DFT results

## monoclinic hafnia in P2_1/c, +2.4% equibiaxial strain in (001), other strain components zero
r2SCAN+rVV10 results
harmonic mean of the directional hole effective masses: 2.296 m_0

## SnZnLi2Se4 in I-4, (001) in-plane biaxial strain of +1%
DFT (PBEsol) results
harmonic mean of the directional hole effective masses: 0.410 m_0

## h-boron nitride, +1.6% strain along [11-20], no Poisson relaxation
DFT (PBEsol) results
remark: doubtful
harmonic mean of the directional hole effective masses: 0.949 m_0

## Tl3AsS3 in R3m, pressurized to 1.5 GPa
DFT (PBEsol) results
harmonic mean of the directional hole effective masses: 0.315 m_0

## YSi2VO8 in I-4m2, lattice parameters set to InSi2VO8 values
DFT (PBE) results
harmonic mean of the directional hole effective masses: 2.330 m_0

## CaBe2N2 in P-3m1
DFT-LDA results
harmonic mean of the directional hole effective masses: 0.559 m_0

## SnSi3O8 in C2
LDA+U results
harmonic mean of the directional hole effective masses: 2.442 m_0

## Sr3Zr2O7 in I4/mmm
DFT (PBEsol) results
harmonic mean of the directional hole effective masses: 1.367 m_0